Computed values

Formula; Symmetry; Functional; Formation energy per atom [eV per atom]
cubic potassium praseodymium palladium oxide (KPrPd₆O₈); Pm-3; r²SCAN; -1.22
orthorhombic lanthanum indium oxide (La₃InO₆); Cmc2₁; r2SCAN+rVV10; -3.26
tetragonal cesium tin fluoride (Cs₂SnF₄); I4/mmm; r²SCAN; -2.66
hexagonal ordered W₀.₇₅Mo₀.₂₅S₂; P-6m2; r2SCAN+D4; -0.94
orthorhombic lithium strontium boride (Li₂Sr₃B₂₆); Cmmm; r2SCANh; -0.39
monoclinic thallium molybdenum oxide (Tl₂MoO₆); P2/c; r²SCAN; -1.36
tetragonal Ag₂HgSiS₄; I-4; r2SCAN+rVV10; -0.41
cubic intermetallic FePd₁₂Pt₃; Im-3m; r²SCAN; -0.06
ScTi3O8; P-1; r2SCAN+U; -3.19
cubic iridium titanium germanide (Ir₂TiGe); Fm-3m; r²SCAN; -0.46
monoclinic TaS₂I₂; C2/m; r²SCAN; -0.70
MgV3O6; P1; r2SCAN+U; -2.54